CoO₄V (space group Cmmm, #65) was studied in rSCAN, where its theoretical band gap equals 0.0 eV.

Li₁₀P₂S₁₂Sn (space group P4₂mc, #105) was studied in GGA-PBEsol, where its volume equals 19 Å³ per atom.

Within rVV10, C₇H₉NO₂S (space group P1, #1) (remark: doubtful: the cell isn't fully relaxed) is found to have an electron effective mass of 1.87 electron masses.

Within HSE06, MnNi5 (space group P-62m) (-2.25% biaxial strain in the (0001) plane) is found to have a theoretical band gap of 0.0 eV.

Sr4Cu6AlGa (space group Fmm2) (on the lattice of Sr4Au6AlGa) was studied in HISS, where its theoretical band gap equals 0.0 eV.

AlAs₂Ga₂N (space group P3m1, #156) was studied in HSEsol, where its density of states within about 0.4 eV of the Fermi level equals 0.057 states/eV per atom.

Within TASK, bismuth sulphide (space group R-3m, #166) (under 2 GPa) is found to have a density of states within about 0.2 eV of the Fermi level of 0.119 states/eV per atom.

Within GGA-PBEsol, Au₇Ir (space group Fm-3m, #225) is found to have a volume of 17 Å³ per atom.

Ge₂NbSi₂W (space group C2/m, #12) (under 2.5 GPa) was studied in r²SCAN, where its volume equals 15 Å³ per atom.

Be₄HgS₂Te₃ (space group R3m, #160) was studied in PET-OMAD-S (machine-learned potential), where its formation energy equals -0.4 eV per atom.

Within GLLB-SC, C₄H₄GaI₃N₂ (space group P-1, #2) (under biaxial strain of -1.6% in the (001) plane) is found to have a theoretical smallest direct gap of 3.717 eV.

Within SevenNet-0 (machine-learned potential), HInO₃Se (space group P-1, #2) is found to have a lowest optical phonon at the zone centre (negative if imaginary) of 44.89 cm⁻¹.

An isolated sheet of aluminium monoselenide (ε_biax = -2% in plane) was studied in rev-vdW-DF2, where its electron affinity equals 4.1 eV.

Within r²SCAN, paraelectric lithium metatantalate is found to have an elastic constant C33 of 301.0 GPa, an elastic constant C44 of 124.9 GPa, a Poisson's ratio (Hill average) of 0.225, a longitudinal speed of sound in a polycrystal of 6.519 km/s, a transverse speed of sound in a polycrystal of 3.885 km/s and an elastic Debye temperature of 582.8 K. Experimentally, LiTaO3 (R3c) has a longitudinal speed of sound of 6.19 km/s, a transverse speed of sound of 3.6 km/s and a Debye temperature of 452 K (single crystal, diffraction). Experimentally, LiTaO3 (trigonal, R3c) has a Poisson's ratio of 0.207 (298 K, Hill average of measured adiabatic single-crystal elastic constants).

Within PBEsol+DMFT, D88 Ge₃Mn₅ (under biaxial strain of -1.2% in the (0001) plane) is found to have a largest lasting moment of a d shell in the paramagnet of 2.723 μB and a largest instantaneous moment of a d shell of 3.099 μB.

Within PBEsol+SOC, NpNi2 (space group R-3m) (+0.5% uniaxial strain along [0001]) is found to have a density of states within about 0.4 eV of the Fermi level of 1.915 states/eV per atom, a largest spin moment on one atom of 2.838 μB and a largest orbital moment on one atom, in size of 2.002 μB.

Within HSE06+D3, ScSe₃Si (space group P-31m, #162) (in the ScSiTe₃ lattice) is found to have an elastic constant C33 of 1.54 GPa, an elastic constant C44 of 3.87 GPa and a Poisson's ratio (Hill average) of 0.073.

GeLuNO₂ (space group Imma, #74) was studied in LDA (remark: doubtful: it includes the strain energy of another functional's geometry), where its formation energy equals -2.1 eV per atom.

Within OFR2, Ge₃Hg₄Si (space group Pmm2, #25) is found to have a density of states within about 0.2 eV of the Fermi level of 0.502 states/eV per atom.

Within r²SCAN, Hf₅N₈Sc₂Zr (space group I4/mmm, #139) (biaxially strained by -3% in the (110) plane, cell otherwise fixed) is found to have a mean distance to the nearest neighbour of 2.183 Å, a shortest distance from Sc to its first shell of neighbours of 2.190 Å and a longest distance from Sc to its first shell of neighbours of 2.258 Å.

LaIrSi2 (space group Cmcm) was studied in r²SCAN+rVV10+SOC (remark: doubtful: it includes the strain energy of another functional's geometry), where its formation energy equals -1.0 eV per atom.

Fe2AlSe2 (space group I4/mmm) was studied in revTPSS, where its theoretical band gap equals 0.0 eV.

Al₂Ta (space group Fddd, #70) was studied in OFR2 (remark: doubtful: it includes the strain energy of another functional's geometry), where its energy relative to the P6422 structure equals -24.79 meV/atom.

Within HSE06, SnIn2GeP4 (space group Fmm2) (+3% biaxial strain in the (001) plane, other dimensions held) is found to have a theoretical band gap of 0.0 eV.